| formula | space group | system | method | remark | enthalpy of formation [eV atom⁻¹] |
|---|---|---|---|---|---|
| TaVSi₄ | P4/mmm | 1 + 1 superlattice | RPA@r²SCAN | - | -0.32 |
| NbWS4 | R-3m | 2 + 2 superlattice | rev-vdW-DF2 | - | -0.92 |
| Mo₆MgCd | P4̄m2 | 2 + 2 superlattice | GGA-PBEsol | - | 0.30 |
| MoNi₃ | P4/mmm | - | RPA@r²SCAN | doubtful: it includes the strain energy of another functional's geometry | 0.05 |
| LaBrClI | Pm | 3 + 3 superlattice | r²SCAN | - | -2.39 |
| YScAu2Cd2 | P4mm | 2 + 2 superlattice | PET-OMat-S (machine-learned potential) | - | -0.53 |
| SrCoPdGa | Pmm2 | 1 + 1 superlattice | r²SCAN | - | -0.38 |
| MoWN₄ | P6̄m2 | 1 + 1 superlattice | RPA@r²SCAN | - | -0.20 |
| PbGe₃C | Imm2 | - | r²SCAN | - | 0.44 |
| LiMgYAg | Pmm2 | 4 + 4 superlattice | PET-OMAD-S (machine-learned potential) | - | -0.13 |
| BaSrCa₂Ag₂ | C2/m | 2 + 2 superlattice | MACE-MPA-0 (machine-learned potential) | - | -0.17 |
| Ti2AgAu | P2/m | 4 + 4 superlattice | DFT-LDA | doubtful: it includes the strain energy of another functional's geometry | -0.15 |
| YZn₂AlGa | Pma2 | 2 + 2 superlattice | r²SCAN | - | -0.47 |
| Cu₂SnSTe₂ | Imm2 | - | HSE | - | -0.28 |
| TiMoMgC | P63mc | - | OFR2 | doubtful: it includes the strain energy of another functional's geometry | -0.34 |
| TiV₂Mo | Immm | - | r²SCAN | - | -0.04 |